Computed values

Formula  Symmetry  System  Functional  Remark  Result
NiAs-type scandium monotelluride  -  uniaxial [11-20] strain of -2.4%, laterally clamped  MS1  doubtful  mean Fermi velocity ⟨v<sub>F</sub>⟩ 3.382 10⁵ m/s
NaInGeS<sub>4</sub>  No. 82  -  PET-OMAD-S+D3(BJ) (machine-learned potential)  -  ΔE<sub>f</sub> -0.72 eV/atom